Simulation summary

barium zinc oxide in P3121, #152
functional: DFT (r2SCAN)
formation energy: -2.26 eV/atom

Ac2OsGa in Pmmn, #59
functional: r2SCAN+rVV10
volume: 28.3 Å³/atom

Ga2Te2Se in Imm2, #44
functional: HSE06+D3
volume: 27.9 Å³/atom

Fe5S12 in P-1, #2, no spin
functional: r2SCAN+rVV10
volume: 14.2 Å³/atom

Ru: the Ru(0001) surface with 3 N and 2 H added, structure 7b60a3
functional: our DFT code (PBEsol)
energy from the start: -0.36 eV

Li2PdH6 in Fm-3m
functional: hybrid DFT (HSE06)
computed band gap: 2.96 eV

LaNi2Ga3 in P6/mmm, #191
functional: DFT (r2SCAN)
computed band gap: 0.00 eV

K6CuAsO2 in Cmmm, #65
functional: r2SCAN+rVV10
computed least direct gap: 1.28 eV

four-coordinate vacancy with Nb and La neighbors in HfO2 (Δμ(O) = −1.8 eV)
functional: VASP (PBEsol, Makov-Payne)
depth of the first electron: 1.74 eV
optical depth of the first electron: 2.85 eV
correlation energy U: 0.303 eV

CeNiGa in Pnma, (101) surface
functional: RPBE
adsorption energy of whole N2 in RPBE: -0.67 eV

TlPb2BrCl6 in P21/c, #14
functional: hybrid DFT (HSE06)
computed band gap: 2.85 eV

crystal of GaAs with zinc doping of 10^18.2 per cm³, thermally annealed at 475 °C following 640 °C growth at anion share 0.4 under hydrogen at 10^−1 bar
functional: our DFT code (r2SCAN)
remark: in holes, at the solubility limit
log10 of the doping limit per cm³: 20.33

La2CO2 in C2/m, #12
functional: r2SCAN+rVV10
net magnetic moment: 0.00 μB/atom

Cs2Ag2SnS4 in Pccm, #49
functional: DFT (r2SCAN)
volume: 30.3 Å³/atom

Mg2PdAg in Fm-3m, (110) surface
functional: learned potential, on a structure that it relaxed and DFT didn't
adsorption energy of C by a learned potential, on a structure that it relaxed and DFT didn't: 3.70 eV
adsorption energy of CH3 by a learned potential, on a structure that it relaxed and DFT didn't: 0.84 eV
adsorption energy of C less that of CH3 by a learned potential, on a structure that it relaxed and DFT didn't: 2.86 eV

thallous arsenate in P63, #173
functional: DFT (r2SCAN)
net magnetic moment: 0.00 μB/atom

YCo2B2 in I4/mmm, #139
functional: DFT (PBE)
formation energy: -0.58 eV/atom

BN: monolayer hexagonal BN with 3 C and 1 O added, and 3 B removed, structure 8c8579
functional: our DFT code (PBEsol)
energy from the start: -2.29 eV

lead(II) metavanadate in C2/m, #12
functional: r2SCAN+U
volume: 13.1 Å³/atom

sodium hexafluoroniobate(V) in R-3, #148
functional: DFT (r2SCAN)
formation energy: -3.36 eV/atom

PbAs2O6 in P-31m
functional: r2SCAN+rVV10
computed band gap: 2.98 eV

titanium(IV) oxide in I-42d, #122
functional: r2SCAN+rVV10
density-of-states mass of the electrons: 1.78 mₑ
electron mass in the lightest direction: 1.17 mₑ
electron mass in the heaviest direction: 1.40 mₑ
electrons' distance to the next band at their edge: 0.31 eV
density-of-states mass of the holes: 8.07 mₑ
hole mass in the lightest direction: 1.94 mₑ
measured: TiO2 (anatase, I41/amd): electron mass = 1 m_e (smallest effective mass, slightly oxygen-deficient), hole mass = 0.8 m_e

AlGaAs2 on GaAs at −0.4% strain, anion first
functional: VASP (LAK)
remark: positive if it keeps its carrier in the second material
valence band offset: 0.295 eV
conduction band offset: 0.0738 eV

Pd6As2P in P-62m
functional: DFT (r2SCAN)
formation energy: -0.40 eV/atom